DFT results

rev-vdW-DF2 predicts that F adsorbed on Al/Ni-terminated NiAl(110) (adsorbate density 5.7 F nm⁻² (4/cell), lowest-energy position of the weakest-bound atom, remaining adsorbates on the surface) has an imaginary vibrational frequency of F in the fixed host (lowest of three modes) of 65 cm⁻¹, a frequency ν of the second stiffest of the three localized F modes with the host held fixed of 24 cm-1 and a ν_max(F) (highest of 3 modes, fixed host) of 550 cm-1.